DFT results

crystal & space group & system & expt. & theory & result \\
\hline
WMoS2Te2 & - & sheet, +1% biaxial strain in its plane & - & LDA & CBM depth below vacuum 4.3 eV \\
KMgScN$_2$ & P$\bar{4}$m2, tetragonal & - & - & PBEsol & lowest optical phonon frequency at Γ (imaginary shown as negative) 52.46 cm^-1; average ε$_∞$ 4.705; isotropically averaged refractive index n(λ → ∞) 2.169; Δn (n$_e$ − n$_o$) -0.419 \\
ordered CuSe$_{0.25}$Te$_{0.75}$ & P4mm, tetragonal & - & - & vdW-DF-cx & E$_f$ 0.1 eV per atom \\
Ni$_2$Cu$_3$Al$_3$ & P4mm, tetragonal & - & - & PBEsol & E$_f$ -0.2 eV per atom \\
KCoO$_2$ & I$\bar{4}$, tetragonal & - & - & PBEsol+U & effective mass of electrons 1.83 m0 \\
BaLaCo$_2$O$_6$ & P4/mmm, tetragonal & ε$_{biax}$ = +2% in the (001) plane & - & MACE-MPA-0 (machine-learned potential) & mean atomic volume 12 A^3/atom \\
ordered KTa$_{0.5}$Nb$_{0.5}$O$_3$ & R3m, rhombohedral & ε$_{biax}$ = +2.25% in the (0001) plane & unstrained KTa0.5Nb0.5O3 (alloy): band gap = 3.6 eV & r²SCAN & computed electronic band gap 2.9 eV \\
YSc$_2$GaN$_4$ & P4/mmm, tetragonal & - & - & r²SCAN & mean atomic volume 12 A^3/atom \\